Computed values

Cs2MnH5F (space group I4mm) by DFT (PBEsol) -> magnetization M 0.3 μB/atom